{"formula": "amorphous In-Ga-Zn oxide (In:Ga:Zn = 3:1:1)", "case": "Ga atom (bonded to 4 O; 3.58 Å from the defect) at an O vacancy (charge +2; the missing O was bonded to 2 In and 2 Zn; nearest metals Zn at 2.2 Å, Zn at 2.7 Å, In at 2.9 Å, Ga at 3.1 Å and Ga at 3.1 Å)", "xc": "HSE06 on r2SCAN geometries", "remark": "such values missed their lab check; a learned potential made the glass", "⁷¹Ga quadrupole coupling C_Q (eQV_zz/h) [MHz]": 8.6}
{"formula": "amorphous In-Ga-Zn-O (In:Ga:Zn = 2:1:1)", "case": "Ga atom (neighbours O at 1.84, 1.85, 1.86, 2.08 and 2.11 Å; nearest metal Zn at 2.87 Å; 2.54 Å from the defect) at interstitial H (charge +1; as a hydroxyl; nearest metals Zn at 2.5 Å, Ga at 2.5 Å, In at 2.6 Å, Ga at 2.7 Å and In at 2.8 Å)", "xc": "LAK on r2SCAN geometries", "remark": "such values missed their lab check; a learned potential made the glass; the sign means little, as η is near 1", "⁷¹Ga quadrupole coupling C_Q (eQV_zz/h) [MHz]": 21.7, "quadrupolar asymmetry parameter η_Q": 0.93}
{"formula": "amorphous In-Ga-Zn-O (In:Ga:Zn = 5:1:6)", "case": "Ga atom (bonded to 4 O; 3.78 Å from the defect) at interstitial H (charge +1; as a hydroxyl; nearest metals Zn at 2.6 Å, Ga at 2.7 Å, Zn at 2.8 Å, Zn at 2.8 Å and In at 2.9 Å)", "xc": "HSE06 on r2SCAN geometries", "remark": "such values missed their lab check; a learned potential made the glass; the sign means little, as η is near 1", "⁷¹Ga quadrupole coupling C_Q (eQV_zz/h) [MHz]": 25.0}
{"formula": "amorphous In-Ga-Zn-O (In:Ga:Zn = 2:3:1)", "case": "Ga atom (bonded to 5 O; to 4 O without the defect; 3.66 Å from the defect) at interstitial H (charge -1; as H on metal; nearest metals Ga at 1.6 Å, Zn at 1.7 Å, Ga at 2.5 Å, Ga at 3.0 Å and In at 3.0 Å)", "xc": "HSE06 on r2SCAN geometries", "remark": "such values missed their lab check; a learned potential made the glass; usually not the lowest form at this charge; includes a lasting rearrangement of the glass", "⁷¹Ga quadrupole coupling C_Q (eQV_zz/h) [MHz]": 28.0}
{"formula": "amorphous InGaZnO4 generated with a cooling rate of 3 K/ps", "case": "Ga atom (bonded to 4 O; to 5 O without the defect; 2.38 Å from the defect) at an O vacancy holding one H (charge -1; as H on metal; the missing O was bonded to 3 Ga; nearest metals Ga at 1.9 Å, Ga at 2.4 Å, Ga at 2.5 Å, Ga at 2.7 Å and Zn at 3.4 Å)", "xc": "HSE06 on r2SCAN geometries", "remark": "such values missed their lab check; a learned potential made the glass; it may ionize in a larger cell; metals trap two of the electrons, and in HSE06 such forms are almost never as stable as charge +1", "⁷¹Ga quadrupole coupling C_Q (eQV_zz/h) [MHz]": 33.0}
{"formula": "amorphous In-Ga-Zn-O (In:Ga:Zn = 3:2:1)", "case": "Ga atom (bonded to 6 O; to 5 O without the defect; 3.34 Å from the defect) at interstitial H (charge -1; as a hydroxyl; nearest metals Ga at 2.4 Å, Zn at 2.6 Å, In at 2.7 Å, Ga at 2.8 Å and In at 2.9 Å)", "xc": "HSE06 on r2SCAN geometries", "remark": "such values missed their lab check; a learned potential made the glass; it may ionize in a larger cell; metals trap two of the electrons, and in HSE06 such forms are almost never as stable as charge +1", "⁷¹Ga quadrupole coupling C_Q (eQV_zz/h) [MHz]": -10.3}
{"formula": "non-crystalline Ga-Zn oxide of metal composition Ga:Zn = 1:1", "case": "Ga atom (bonded to 5 O at 1.84 to 2.06 Å), defect-free quenched configuration #1", "xc": "HSE06 on r2SCAN geometries", "remark": "such values missed their lab check; a learned potential made the glass", "⁷¹Ga quadrupole coupling C_Q (eQV_zz/h) [MHz]": -11.6}
{"formula": "amorphous In-Ga-Zn-O (In:Ga:Zn = 1:1:2)", "case": "Ga atom (with a share of the trapped electrons; neighbours O at 1.87, 1.90 and 1.93 Å; nearest metal Zn at 2.53 Å; 1.55 Å from the defect) at an O vacancy (charge 0; the missing O was bonded to 1 Ga and 2 Zn; nearest metals Ga at 1.5 Å, Zn at 1.6 Å, Zn at 1.7 Å, Zn at 3.2 Å and Ga at 3.3 Å)", "xc": "r²SCAN", "remark": "such values missed their lab check; a learned potential made the glass", "⁷¹Ga quadrupole coupling C_Q (eQV_zz/h) [MHz]": -7.0, "quadrupolar asymmetry parameter η_Q": 0.49}
{"formula": "amorphous In-Ga-Zn-O (In:Ga:Zn = 1:3:2)", "case": "Ga atom (neighbours O at 1.80, 1.82, 1.86 and 2.00 Å; nearest metal Ga at 3.02 Å; 2.46 Å from the defect) at interstitial H (charge +1; as a hydroxyl; nearest metals Ga at 2.5 Å, Ga at 2.6 Å, In at 2.9 Å, In at 3.3 Å and Zn at 3.5 Å)", "xc": "HSE06 on r2SCAN geometries", "remark": "such values missed their lab check; a learned potential made the glass", "⁷¹Ga quadrupole coupling C_Q (eQV_zz/h) [MHz]": 36.7, "quadrupolar asymmetry parameter η_Q": 0.69}
{"formula": "amorphous In-Ga-Zn-O (In:Ga:Zn = 1:4:1)", "case": "Ga atom (bonded to 4 O at 1.84 to 1.90 Å), defect-free quenched configuration #1", "xc": "LAK on r2SCAN geometries", "remark": "such values missed their lab check; a learned potential made the glass; the sign means little, as η is near 1", "⁷¹Ga quadrupole coupling C_Q (eQV_zz/h) [MHz]": -15.5}
{"formula": "amorphous In-Ga-Zn-O (In:Ga:Zn = 1:2:1)", "case": "Ga atom (bonded to 4 O; 3.39 Å from the defect) at an O vacancy (charge +2; the missing O was bonded to 2 Ga and 1 Zn; nearest metals Zn at 2.1 Å, Ga at 2.7 Å, Ga at 2.9 Å, Ga at 3.3 Å and Ga at 3.3 Å)", "xc": "r²SCAN", "remark": "such values missed their lab check; a learned potential made the glass; includes a lasting rearrangement of the glass", "⁷¹Ga quadrupole coupling C_Q (eQV_zz/h) [MHz]": 23.9, "quadrupolar asymmetry parameter η_Q": 0.29}
{"formula": "a-Ga2O3", "case": "Ga atom (bonded to 5 O; 3.86 Å from the defect) at interstitial H (charge +1; as a hydroxyl; nearest metals Ga at 2.3 Å, Ga at 2.4 Å, Ga at 2.4 Å, Ga at 2.8 Å and Ga at 3.0 Å)", "xc": "HSE06 on r2SCAN geometries", "remark": "such values missed their lab check; a learned potential made the glass", "⁷¹Ga quadrupole coupling C_Q (eQV_zz/h) [MHz]": -20.1}
{"formula": "non-crystalline Ga-Zn oxide of metal composition Ga:Zn = 1:2", "case": "Ga atom (bonded to 4 O; 3.57 Å from the defect) at an O vacancy (charge 0; the missing O was bonded to 2 Ga and 2 Zn; nearest metals Ga at 1.6 Å, Ga at 1.7 Å, Zn at 2.6 Å, Zn at 2.8 Å and Zn at 3.3 Å)", "xc": "HSE06 on r2SCAN geometries", "remark": "such values missed their lab check; a learned potential made the glass; includes a lasting rearrangement of the glass", "⁷¹Ga quadrupole coupling C_Q (eQV_zz/h) [MHz]": 19.1}
{"formula": "non-crystalline In-Ga oxide of metal composition In:Ga = 1:1", "case": "Ga atom (bonded to 4 O; 2.86 Å from the defect) at an O vacancy holding one H (charge -1; as H on metal; the missing O was bonded to 2 In and 1 Ga; nearest metals Ga at 1.7 Å, In at 2.3 Å, In at 2.4 Å, Ga at 3.1 Å and In at 3.2 Å)", "xc": "LAK on r2SCAN geometries", "remark": "such values missed their lab check; a learned potential made the glass; metals trap two of the electrons, and in HSE06 such forms are almost never as stable as charge +1", "⁷¹Ga quadrupole coupling C_Q (eQV_zz/h) [MHz]": 20.6}
{"formula": "amorphous In-Ga-Zn-O (In:Ga:Zn = 1:3:6)", "case": "Ga atom (bonded to 4 O; 3.96 Å from the defect) at an O vacancy holding one H (charge -1; as H on metal; the missing O was bonded to 1 In, 1 Ga and 1 Zn; nearest metals Ga at 2.1 Å, Zn at 2.3 Å, Zn at 3.1 Å, In at 3.4 Å and Zn at 3.5 Å)", "xc": "r²SCAN", "remark": "such values missed their lab check; a learned potential made the glass; it may ionize in a larger cell; metals trap two of the electrons, and in HSE06 such forms are almost never as stable as charge +1", "⁷¹Ga quadrupole coupling C_Q (eQV_zz/h) [MHz]": -18.4, "quadrupolar asymmetry parameter η_Q": 0.64}
{"formula": "amorphous In-Ga-Zn-O (In:Ga:Zn = 5:1:3)", "case": "Ga atom (bonded to 4 O; 3.77 Å from the defect) at interstitial H (charge -1; as a hydroxyl; nearest metals Zn at 2.5 Å, Zn at 2.6 Å, Zn at 2.6 Å, In at 2.9 Å and In at 2.9 Å)", "xc": "r²SCAN", "remark": "such values missed their lab check; a learned potential made the glass; metals trap two of the electrons, and in HSE06 such forms are almost never as stable as charge +1; includes a lasting rearrangement of the glass", "⁷¹Ga quadrupole coupling C_Q (eQV_zz/h) [MHz]": -3.8, "quadrupolar asymmetry parameter η_Q": 0.42}